Sc5Mg2Rh2Ag intermetallic (P4/mbm, tetragonal) | DFT-r2SCAN | unscreened plasma energy of free electrons: 2.59 eV | least unscreened plasma energy over polarisations: 2.07 eV | lowest plasmon: 11.87 eV | plasmonic quality −ε1/ε2 at 633 nm: 0.28 | sunlight absorbed by an opaque piece: 41 % | daylight through a 10 nm film: 34 %
Fr5HF4 (I4/m) | r²SCAN+rVV10 | electron effective mass: 0.60 electron masses
cesium strontium magnesium fluoride Cs2SrMgF6 (P4/mmm, tetragonal) | r²SCAN shifted to the HSE06 gap | refractive index at long wavelengths: 1.50 | electronic permittivity: 2.24 | refractive index at 589 nm: 1.51 | birefringence at long wavelengths: 0.006 | birefringence at 589 nm: 0.007 | Abbe number: 90
lanthanum indium aluminum sulfide LaIn2AlS6 (C2/c, monoclinic) | r²SCAN+rVV10 | volume: 25 Å³ per atom
C4H18B10N2 (C2/c) | r²SCAN + SOC | valence spin splitting: 0.00 meV | valence spin splitting coefficient α: 0.00 eV Å | conduction spin splitting: 0.00 meV | conduction spin splitting coefficient α: 0.00 eV Å
Al1 Cs2 F4 H1 (P4/mmm, tetragonal) | DFT-r2SCAN | hole mass (along c): 2.0 m_e
Ca2ScHfBi4 intermetallic (P2/m, monoclinic) | r²SCAN+rVV10 | field gradient Vzz (Sc): -0.69 ×10²¹ V/m² | field gradient's asymmetry (Sc): 0.55 | quadrupole coupling size (Sc): 3.67 MHz | highest NQR line (Sc): 0.761 MHz | field gradient Vzz (Hf): -3.78 ×10²¹ V/m² | field gradient's asymmetry (Hf): 0.85
Tl2InUI6 (R3) | r²SCAN+U | energy above hull: 40 meV/atom | density: 5.22 g/cm³